Task: estimate the r2SCAN+rVV10 result for the reaction SnCl4(g) + H* → SnCl3* + HCl(g) (exchange with a surface group; the two bonds swap partners) at a surface Sn atom next to Ge on hydrogen-covered germanium (001) 2×1 surface (2.56 nm² supercell) (remark: not checked against measurements).
Answer: ΔE‡ (from the adsorbed state) 1.14 eV, E_TS − E(separated reactants) 0.70 eV, barrier for the back reaction of the adsorbed products 1.56 eV and maximum uphill energy along the full pathway through desorption, from any state to any later one 1.14 eV

Task: estimate the PBEsol result for the band of the bend of OH bonded to Si (mixed with the rock of CH3 bonded to C; rock of CH3 bonded to N; the highest in wavenumber of 3 such; 2 modes per cell) at the reacting site before the step (O)2Hf(NEtMe)2* + H2O → (O)2Hf(NEtMe)(OH)* + HNEtMe (earlier: Hf(NEtMe)4 binds at O-H and loses NEtMe as HNEtMe, then the grafted group loses NEtMe as HNEtMe to another O-H) on amorphous SiO₂ surface model (OH coverage = 4.1 nm⁻²) (1.5 nm² surface cell) (remark: such values missed their lab check in r2SCAN+rVV10; one small patch, and a learned potential made the glass).
Answer: intensity-weighted band centre (harmonic) 1079 cm-1

Q: What does r2SCAN ΔSCF on r2SCAN+rVV10 geometries give for an O atom (bonded to Mo, and to Si of the surface) of intact adsorbed MoOCl4 on CoSi₂(111) (bare, Si-Co-Si termination) (at a coverage of 0.91/nm²) (remark: its lab check passed, but had no case like this; partly dissociated, with a bond stretched by over 18%; at best metastable, as a reacted form is lower)?
A: The O 1s core-level binding energy relative to E_F (calibrated against one experimental peak) is 529.85 eV.

Task: estimate the PBEsol result for a single Re adatom on β-Si3N4(10-10) with 4.5 NH2 and 4.5 NH per nm² (unreacted with the surface) (remark: the same calculation in r2SCAN+rVV10 missed its lab check).
Answer: adatom adsorption energy vs. free atom, sign chosen so that positive means bound 0.67 eV